First-principles data

r2SCAN predicts that Sn diffusion along the Σ3 (112)[1-10] symmetric tilt grain boundary in bcc Mo (remark: this method missed its lab check) has an E(substitutional Sn) − E(most stable Sn state there) of 0.00 eV and an energy of the Sn_Mo–V_Mo pair relative to the most stable Sn state there of 2.12 eV.